First-principles data

crystal	case	functional	remark	reaction energy from the separated reactants to the adsorbed products [eV]	energy of the separated products relative to the separated reactants [eV]	desorption energy E_des of the gas-phase product [eV]
OH-terminated amorphous HfO2 (6.7 groups/nm²) bearing O-Ru(PhEt)(Et-chd·H)* formed from Ru(PhEt)(Et-chd) and O-H*	reaction Ru(PhEt)(Et-chd·H)* + H2 → RuH(PhEt)* + Et-chd·H2, supercell area of 1.19 nm²	r2SCAN+rVV10	not checked against measurements; one patch of a glass that a learned potential made; the precursor's own reaction is doubtful	0.70	0.94	0.25